Calculated properties

Within r2SCAN+rVV10 with HSE06 band edges, an O substitutional on Te (O_Te) in zinc telluride [No. 186] (Wyckoff 2b, x = 1/3, y = 2/3, z = 0.84, at the chemical potential limit most favourable to the defect) is found to have a formation energy (EF = Eg/2) of 1.61 eV.
A Ga vacancy (V_Ga) in GaLa₂N₃ [No. 15] (chemical potentials set by the host's decomposition products) was studied in r2SCAN with HSE06 band edges (remark: further charges may be stable), where its formation energy (EF = Eg/2) equals 3.73 eV.
A F substitutional on O (F_O) in LiZn(CO₃)(OH) [No. 31] (2a site at x = 0, y = 0.53, z = 0.94, growth conditions giving the lowest defect formation energy) was studied in r2SCAN with HSE06 band edges, where its formation energy (EF = Eg/2) equals 1.56 eV.
A Si vacancy (V_Si) in K2NiF4-type dicalcium silicate (in the growth regime where the defect forms most readily) was studied in r2SCAN with HSE06 band edges, where its formation energy (EF = Eg/2) equals -0.36 eV.
Within r2SCAN with HSE06 band edges, a La substitutional on Sr (La_Sr) in Sr₃GeO₅ [No. 130] (Wyckoff position 4c at (0.25, 0.25, 0.01), growth conditions giving the defect its lowest formation energy) is found to have a formation energy (EF = Eg/2) of -0.22 eV.
Within r2SCAN+rVV10 with HSE06 band edges, Mg on In's site in AgMg2InSe4 [I-42m] (in the growth that favours it most) (remark: further charges may be stable) is found to have a formation energy (EF = Eg/2) of 0.53 eV.
Within r2SCAN with HSE06 band edges, interstitial C (Cᵢ) in Al₂CS [No. 122] (in the growth regime where the defect forms most readily) (remark: further charges may be stable) is found to have a formation energy (EF = Eg/2) of 2.75 eV.
A Se-on-Te antisite (Se_Te) in In₂TeSe₂ [No. 109] (in the growth regime where the defect forms most readily) was studied in r2SCAN+rVV10 with HSE06 band edges, where its formation energy (EF = Eg/2) equals 0.22 eV.